Simulation summary

optB88-vdW//rev-vdW-DF2 run on the reaction RhCl(PF3)2* → Rh(PF3)2* + Cl* on Rh(211) precovered with 7.9 CH3 per nm², 1.78 nm² cell (remark: the same calculation in rev-vdW-DF2 missed its lab check on clean surfaces' barriers; the barrier may be too high, as the path starts above the reactants' lowest state; the saddle has no imaginary mode on a rigid slab; the layer rearranges into a higher form than its reference, and a lower one may exist; the search may have missed a lower arrangement of the layer; the clean surface's value is doubtful) finished: change in transition-state energy from the clean surface, with both energies relative to the gas = 3.95 eV
rev-vdW-DF2 run on reaction Ru(EtCp)(dmpd)* → Ru(EtCp)* + dmpd* on Ru(0001) precovered with 7.5 NH per nm², 1.59 nm² cell, dmpd: 2,4-dimethylpentadienyl (remark: this method missed its lab check on clean surfaces' barriers; the layer has a lower arrangement that the search missed; DFT didn't follow the whole path; it binds differently on the clean surface; the clean surface's value is doubtful) finished: change in transition-state energy from the clean surface, with both energies relative to the gas = 1.74 eV
optB88-vdW//rev-vdW-DF2 run on reaction MoO2(acac)2* + H* → MoO2(acac)* + Hacac* on Mo(321) precovered with 7.8 H per nm², 1.67 nm² cell, Hacac: acetylacetone (enol), acac: acetylacetonate (remark: the same calculation in rev-vdW-DF2 missed its lab check on clean surfaces' barriers; the barrier may be far too high, as the path may not begin at the reactant's lowest pose; the clean surface was searched harder than the layer; DFT didn't follow the whole path; the clean surface's cell may differ in width; the clean surface's value is doubtful; it binds differently on the clean surface) finished: change in transition-state energy from the clean surface, with both energies relative to the gas = 0.56 eV